Task: estimate the r2SCAN+rVV10 + harmonic transition-state theory on rescaled r2SCAN geometries and vibrations result for migration of the He interstitial in NbAl3 (space group I4/mmm) (in the slowest direction, along [001]) (remark: not checked against measurements; one hop wasn't confirmed by a DFT saddle, so a barrier may be higher; most of the impurity would be trapped at vacancies, so a measured diffusivity would be lower).
Answer: log₁₀ D (D in m²/s) at 100 °C -23.5, log₁₀ D (D in m²/s) at 400 °C -15.4, log₁₀ D (D in m²/s) at 800 °C -11.7, activation energy for diffusion from the Arrhenius slope at 400 °C 1.34 eV and log₁₀ of the diffusivity prefactor in m²/s at 400 °C -5.4

Q: What does r2SCAN ΔSCF on r2SCAN+rVV10 geometries give for a surface O atom (bonded to H and Zn, and to In of the adsorbate; 0.6 Å above the adsorbate-free surface's top heavy atom) beside the adsorbed product of the step O-In(NMe2)2* + H2O → O-In(NMe2)(OH)* + HNMe2 (earlier: In(NMe2)3 monomer binds at O-H and loses NMe2 as HNMe2) on hydroxylated wurtzite ZnO(0001), with 5.6 bridging OH per nm² (coverage 0.92 per nm²) (remark: its lab check passed, but had no case like this; the slab has an unscreened polarization field; the slab's own field lowers the top's lines by roughly 0.2 eV against the substrate's; the product may have lower forms)?
A: The E_B(O 1s) (adsorbate-free surface E_vac = 0, calibrated to one experimental line) is 534.91 eV, the O 1s chemical shift referenced to the substrate's own O 1s line is 1.63 eV and the initial-state O 1s chemical shift referenced to the substrate signal is 0.42 eV.

Task: estimate the G0W0@ωB97X-D3(BJ)//ωB97X-D3(BJ) result for gaseous Ir(OAc)2 (name: bis(acetato)iridium) (remark: not checked against measurements).
Answer: binding energy of the occupied level numbered 13 from the HOMO, degenerate sets counted once 13.4 eV, binding energy of the occupied level numbered 14 from the HOMO, degenerate sets counted once 14.4 eV, binding energy of the occupied level numbered 15 from the HOMO, degenerate sets counted once 14.9 eV, binding energy of the occupied level numbered 16 from the HOMO, degenerate sets counted once 16.4 eV, binding energy of the occupied level numbered 17 from the HOMO, degenerate sets counted once 16.5 eV and binding energy of the occupied level numbered 18 from the HOMO, degenerate sets counted once 16.9 eV

Task: estimate the r2SCAN meta-GGA result for an O atom (bonded to 2 Ga and 1 Zn; 1.80 Å from the defect) at an O vacancy (charge +2; the missing O was bonded to 2 Ga and 2 Zn; nearest metals Ga at 1.7 Å, Zn at 2.1 Å, Ga at 2.5 Å, Zn at 2.7 Å and Ga at 3.1 Å) in amorphous InGaZnO4 of low density (4.75 g/cm³) (remark: such values missed their lab check; a learned potential made the glass; includes a lasting rearrangement of the glass).
Answer: ¹⁷O QCC (C_Q) 4.67 MHz and EFG asymmetry parameter η 0.84

Q: What does RPBE on r2SCAN+rVV10 geometries give for one Na atom on free-standing monolayer 1H-MoSe2 with a vacancy of one Mo and all its six Se neighbours (remark: not checked against measurements; the empty opening is metastable; leaving the opening costs more)?
A: The penetration barrier through the sheet from the landing site is 0.43 eV and the permeation barrier across the sheet, referenced to the lowest-energy site is 0.38 eV.

Q: What does r2SCAN molecular dynamics give for the recoil ejection of AlH from the surface of initially clean Al(111) with 1.2 H atoms added per nm² (kick along the outward normal to the group AlH as a whole, which has 9 Al-Al and 2 H-Al bonds to the surface and whose Al lies 0.86 Å below the highest atom, 0.83 nm² cell at 0 K, one trajectory after a recoil of 4.734 eV)?
A: The ejection angle from the surface normal as the Al clears the surface is 3 degrees, the surface-parallel component of the Al kinetic energy at escape is 0.00 eV, the E_kin of the slab at the instant the ejected Al clears the surface is 0.42 eV and the Δr_max of the slab atoms as the ejected Al comes clear is 0.44 Å.

Task: estimate the r2SCAN meta-GGA result for a Zn atom (bonded to 4 O at 1.87 to 2.10 Å) in a-GaZnO (Ga:Zn = 2:1) (defect-free, quenched sample 7) (remark: such values missed their lab check; a learned potential made the glass).
Answer: nuclear quadrupole coupling constant C_Q of ⁶⁷Zn -23.9 MHz and EFG asymmetry parameter η 0.72

Task: estimate the optB88-vdW//rev-vdW-DF2 result for the reaction MoO2(acac)2* → MoO2(acac)* + acac* on Mo(110) precovered with 9.1 O per nm² (1.75 nm² cell, acac: acetylacetonate) (remark: the same calculation in rev-vdW-DF2 missed its lab check on clean surfaces' barriers; the barrier may be too high, as the path starts above the reactants' lowest state; DFT didn't follow the whole path).
Answer: E_a from the adsorbed reactant 0.99 eV, transition-state energy relative to the gas-phase reactant -4.06 eV and ΔE_a,app (covered − clean), with gas-phase reference states 1.85 eV